{"formula": "bond scission of adsorbed RuF₃ that gives RuF₂* and F* on ruthenium (0001)", "xc": "RPBE//rev-vdW-DF2", "activation energy (Ea) relative to the adsorbed reactant state [eV]": 0.34}
{"formula": "reaction Si(CH3)3(OC(CF3)(CHC(CF3)(O)))* → hfac* + Si(CH3)3* on Ir(111)", "case": "hfac: hexafluoroacetylacetonate", "xc": "optB88-vdW//rev-vdW-DF2", "remark": "the same calculation in rev-vdW-DF2 missed its lab check", "activation energy (Ea) relative to the adsorbed reactant state [eV]": 1.21, "apparent activation barrier, referenced to the gas-phase reactant [eV]": -0.94}
{"formula": "MoF₆(ads) → MoF₅(ads) + F(ads) on Mo(110) at a Si precoverage of 10.7 nm⁻²", "case": "1.12 nm² cell", "xc": "optB88-vdW//rev-vdW-DF2", "remark": "the same calculation in rev-vdW-DF2 missed its lab check on clean surfaces' barriers; the surface itself rearranges; only an estimate, as no saddle converged; further bonds break past the saddle", "activation energy (Ea) relative to the adsorbed reactant state [eV]": 0.11, "apparent activation barrier, referenced to the gas-phase reactant [eV]": -1.98}
{"formula": "bond scission of adsorbed PH₂ that gives PH* and H* on rhodium (111)", "xc": "r²SCAN+rVV10//rev-vdW-DF2", "remark": "the same calculation in rev-vdW-DF2 missed its lab check; the saddle is mainly another motion than the bond's breaking; the slab's lower magnetic state isn't used", "activation energy (Ea) relative to the adsorbed reactant state [eV]": 0.05}
{"formula": "reaction Ti(CH3)2Cp2* → Ti(CH3)Cp2* + CH3* on Si-terminated C54-TiSi2(111) precovered with 8.8 Si per nm²", "case": "1.82 nm² cell", "xc": "rev-vdW-DF2", "remark": "this method missed its lab check on clean surfaces' barriers; a pose with a barely broken bond is lower; an adsorbed state may be short-lived; the search may have missed a lower arrangement of the layer", "activation energy (Ea) relative to the adsorbed reactant state [eV]": 0.01}
{"formula": "decomposition of SiF₂N(CH₃)₂* to N(CH₃)₂* + SiF₂* on the Si-terminated (101̄1) facet of hexagonal-phase MoSi₂", "xc": "rev-vdW-DF2", "remark": "this method missed its lab check", "activation energy (Ea) relative to the adsorbed reactant state [eV]": 0.70}
{"formula": "elementary step *HCl → *Cl + *H on the Co/Si-terminated (110) surface of CoSi₂", "xc": "RPBE//rev-vdW-DF2", "activation energy (Ea) relative to the adsorbed reactant state [eV]": 0.09, "apparent activation barrier, referenced to the gas-phase reactant [eV]": 0.17}